Simulation summary

With LDA, we obtain for Zr$_{2}$GaB (space group #166) a density of electronic states g(E) within roughly 0.4 eV on either side of the Fermi level of 0.563 states/eV per atom.
With HSE06, we obtain for a neutral vacant carbon site (site 1 of 2) in Nb$_{2}$TiC$_{3}$ (space group #12) (36-atom simulation cell) a density of electronic states g(E) within roughly 0.4 eV on either side of the Fermi level of 0.244 states/eV per atom.
Calculations on ζ′-Au$_{5}$Sn with r2SCAN yield a density of electronic states g(E) within roughly 0.4 eV on either side of the Fermi level of 0.252 states/eV per atom.
Calculations on Mg$_{4}$IrRh$_{3}$ (space group #166) with HSEsol yield a density of electronic states g(E) within roughly 0.4 eV on either side of the Fermi level of 0.372 states/eV per atom.
Calculations on silver replacing indium (8-fold site) in La$_{3}$YIn$_{4}$ (space group #123) (site fraction 1/16) with r2SCAN yield a density of electronic states g(E) within roughly 0.4 eV on either side of the Fermi level of 0.659 states/eV per atom.
Calculations on a neutral vacant silicon site in Ti$_{2}$WSi$_{2}$ (space group #127) (30-atom simulation cell) with HSE06 yield a density of electronic states g(E) within roughly 0.4 eV on either side of the Fermi level of 0.352 states/eV per atom.
With r2SCAN, we obtain for TaW$_{4}$Ge$_{2}$Si$_{8}$ (space group #139) a density of electronic states g(E) within roughly 0.4 eV on either side of the Fermi level of 0.168 states/eV per atom.
With r2SCAN, we obtain for PdNiSn$_{4}$ (space group #123) a density of electronic states g(E) within roughly 0.4 eV on either side of the Fermi level of 0.403 states/eV per atom.
With rev-vdW-DF2, we obtain for neutral interstitial hydrogen in Pd$_{3}$AgCu$_{2}$ (space group #123) (24-atom simulation cell) a density of electronic states g(E) within roughly 0.4 eV on either side of the Fermi level of 0.890 states/eV per atom.
Calculations on a neutral vacant oxygen site (next to 2 Bi) in Ba$_{4}$ScBi$_{3}$O$_{12}$ (space group #229) (40-atom simulation cell) with PBEsol yield a density of electronic states g(E) within roughly 0.4 eV on either side of the Fermi level of 0.085 states/eV per atom.
Calculations on a neutral Rh vacancy in FeRhNi2 (space group P4/mmm) (32-atom cell) with r2SCAN+rVV10 yield a density of electronic states g(E) within roughly 0.4 eV on either side of the Fermi level of 0.673 states/eV per atom, a spin polarization near the Fermi level of -40.79 %, a net spin magnetisation per cell of 42.73 Bohr magnetons and a largest local magnetic moment (spin contribution) of 3.301 Bohr magnetons.
With N12, we obtain for a neutral O interstitial in HfNb2AlC2 (space group P63/mmc) (48-atom cell) a density of electronic states g(E) within roughly 0.4 eV on either side of the Fermi level of 0.326 states/eV per atom.
With r2SCAN+SOC, we obtain for Bi substituting for S in a sheet of TaS2 (1 in 24) a density of electronic states g(E) within roughly 0.4 eV on either side of the Fermi level of 0.325 states/eV per atom.
Calculations on SnGe7 (space group Imm2) with TPSS yield a density of electronic states g(E) within roughly 0.4 eV on either side of the Fermi level of 0.073 states/eV per atom.
With HSE06, we obtain for Hf$_{8}$Ga$_{2}$C$_{3}$N$_{3}$ (space group #164) a density of electronic states g(E) within roughly 0.4 eV on either side of the Fermi level of 0.183 states/eV per atom.
Calculations on chlorine replacing tellurium in 1T-PtTe$_{2}$ (site fraction 1/18) with vdW-DF-cx yield a density of electronic states g(E) within roughly 0.4 eV on either side of the Fermi level of 0.409 states/eV per atom.
Calculations on a neutral vacant aluminum site in ZnAl (space group #129) (32-atom simulation cell) with r2SCAN (remark: doubtful) yield a density of electronic states g(E) within roughly 0.4 eV on either side of the Fermi level of 0.336 states/eV per atom.
With vdW-DF2, we obtain for Hf$_{3}$Ti$_{3}$CuTe$_{2}$ (space group #189) a density of electronic states g(E) within roughly 0.4 eV on either side of the Fermi level of 0.773 states/eV per atom.
With r2SCAN, we obtain for ScZrRuIr (space group Imm2) a density of electronic states g(E) within roughly 0.4 eV on either side of the Fermi level of 0.316 states/eV per atom, a G$_{VRH}$ of 88.03 GPa, an E$_{Hill}$ of 228.3 GPa, a ν$_{H}$ of 0.297, a longitudinal sound velocity v$_{l}$ (polycrystalline) of 5.385 km s⁻¹ and an aggregate shear-wave velocity V$_{S}$ of 2.896 km s⁻¹.
With BEEF-vdW, we obtain for a neutral vacant copper site in Hf$_{2}$Cu$_{2}$Ga (space group #127) (30-atom simulation cell) a density of electronic states g(E) within roughly 0.4 eV on either side of the Fermi level of 0.687 states/eV per atom.
Calculations on NaIn3 (space group Pm-3m) with PBEsol (remark: doubtful) yield a density of electronic states g(E) within roughly 0.4 eV on either side of the Fermi level of 0.396 states/eV per atom.
Calculations on HfTiTaPd (space group #99) with HSEsol yield a density of electronic states g(E) within roughly 0.4 eV on either side of the Fermi level of 0.696 states/eV per atom.
Calculations on Sr$_{5}$AgO$_{6}$ (space group #12) with r2SCAN+D4 yield a density of electronic states g(E) within roughly 0.4 eV on either side of the Fermi level of 0.349 states/eV per atom.
Calculations on Si substituting for Ru in SrRuO3 (space group I4/mcm) (1 in 8) with PBEsol yield a density of electronic states g(E) within roughly 0.4 eV on either side of the Fermi level of 0.512 states/eV per atom, a spin polarization near the Fermi level of -11.34 %, a net spin magnetisation per cell of 10.28 Bohr magnetons and a largest local magnetic moment (spin contribution) of 1.072 Bohr magnetons.
Calculations on a neutral N interstitial in Ag7Al (space group P-1) (24-atom cell) with HSEsol yield a density of electronic states g(E) within roughly 0.4 eV on either side of the Fermi level of 0.225 states/eV per atom.
Calculations on La$_{10}$Sn$_{3}$Sb$_{3}$ (space group #189) with PBEsol yield a density of electronic states g(E) within roughly 0.4 eV on either side of the Fermi level of 1.073 states/eV per atom.
With r2SCAN, we obtain for W$_{2}$MoVSe$_{8}$ (space group #25) (remark: doubtful: a missing or small moment may come from starting with too little spin, or none) a density of electronic states g(E) within roughly 0.4 eV on either side of the Fermi level of 0.336 states/eV per atom.
With r2SCAN+D3(BJ), we obtain for selenium replacing sulfur (site 1 of 4) in ZrWMo$_{2}$S$_{8}$ (space group #187) (site fraction 1/24) (remark: doubtful: the cells may differ in a second way, such as a distortion that only some of them made, so their differences needn't come from the stated change) a density of electronic states g(E) within roughly 0.4 eV on either side of the Fermi level of 0.124 states/eV per atom.
Calculations on Pt substituting for Ir in BaIrSnGe (space group P4/nmm) (1 in 8) with PBEsol yield a density of electronic states g(E) within roughly 0.4 eV on either side of the Fermi level of 0.506 states/eV per atom.
Calculations on zinc replacing platinum (next to 4 Ag and 8 Pt) in ZrPt$_{6}$Ag (space group #123) (16.7% Zn doping) with HSE06 yield a density of electronic states g(E) within roughly 0.4 eV on either side of the Fermi level of 0.261 states/eV per atom.
With r2SCAN, we obtain for neutral interstitial hydrogen in Mo$_{7}$RuN$_{8}$ (space group #156) (32-atom simulation cell) a density of electronic states g(E) within roughly 0.4 eV on either side of the Fermi level of 0.327 states/eV per atom.
With PBEsol, we obtain for a neutral vacant titanium site (15-fold site) in Ti$_{10}$FeSb$_{5}$ (space group #5) (32-atom simulation cell) a density of electronic states g(E) within roughly 0.4 eV on either side of the Fermi level of 1.034 states/eV per atom and a largest local magnetic moment (spin contribution) of 0.000 Bohr magnetons.